{"formula": "CrN2(11-20) surface", "sg": "No. 187", "case": "9.4 Å film", "xc": "r²SCAN", "remark": "doubtful", "largest spin moment on one atom [μB]": 2.459}
{"formula": "NpO2(110) surface", "sg": "No. 225", "case": "5.6 Å film", "xc": "GGA-PBEsol", "largest spin moment on one atom [μB]": 2.610}
{"formula": "TlNiGaF6(11-20) surface", "sg": "No. 149", "case": "10.4 Å film", "xc": "SOGGA", "largest spin moment on one atom [μB]": 1.672}
{"formula": "RaCo2F6", "sg": "No. 162", "xc": "r²SCAN", "largest spin moment on one atom [μB]": 2.738}